HSE06 on r2SCAN geometries predicts that a Zn atom (bonded to 4 O; 3.77 Å from the defect) at an O vacancy holding two H (charge 0; as two H on metals; the missing O was bonded to 2 Ga and 1 Zn; nearest metals Zn at 1.9 Å, Ga at 1.9 Å, Ga at 2.1 Å, Ga at 3.0 Å and Ga at 3.1 Å) in a-In–Ga–Zn–O with cation ratio In:Ga:Zn = 1:1:4 (remark: such values missed their lab check; a learned potential made the glass; includes a lasting rearrangement of the glass) has a quadrupole coupling C_Q of ⁶⁷Zn of 26.7 MHz.
r2SCAN+rVV10 predicts that the reaction [CH3O]* + Hf(NMe2)4 → NMe2* + [CH3O]Hf(NMe2)3 (Hf(NMe2)4 = tetrakis(dimethylamido)hafnium) at a full inhibitor layer of trimethoxy(propyl)silane (bound by Si(nPr)(OMe)3 → SiC5H13O2* + CH3O*; 1.7 per nm²), less one molecule per cell, on clean TiN(100) (in-plane cell area 1.78 nm²) (remark: not checked against measurements; from a constrained structure, not a true saddle; its electronic state is in doubt; the constraint may raise the top; the products lie above the transition state) has a transition-state energy (relative to the separated reactants) of -0.77 eV.
LAK + Boltzmann transport with a constant relaxation time gives PdMgLiSb (No. 216) (r²SCAN geometry) (remark: the same calculation in r2SCAN missed its lab check on Hall coefficients for a constant mean free path; the lattice has imaginary phonons at 295 K in one or more functionals) an ordinary weak-field Hall coefficient at 295 K (negative if electron-like) of 32.8 ×10⁻¹⁰ m³/C.
rev-vdW-DF2 predicts that the elementary step HCN* + * → CH* + N* on Ir(111) has a C-N distance in the transition state (breaking bond) of 1.71 Å, a magnitude of the transition state's imaginary frequency (rigid slab) of 484 cm-1, a net Bader charge on the adsorbate in the transition state of -0.80 e and a zero-point correction to the forward barrier of -0.06 eV.